Simulation summary

Calculations on corundum-type vanadium sesquioxide with r²SCAN yield a C33 of 355 GPa, a C44 of 96.4 GPa and a C66 of 92.5 GPa. As measured, it has a C33 of 336 GPa (high-temperature metallic phase, 273 K) and a C44 of 80 GPa (trigonal, single crystal, 293 K, ultrasonic).